Computed values

According to PBEsol, gamma-magnesium silver antimonide (at 1.5 GPa) has a unit-cell parameter a of 6.426 angstrom, a crystallographic density Dx of 6.357 g/cm³, a mean nearest-neighbour distance of 2.782 angstrom, a min. Mg–1NN distance of 2.782 angstrom, a longest Mg–X distance (X = first-shell neighbor) of 2.782 angstrom and a relative volume variation of -2.092 %.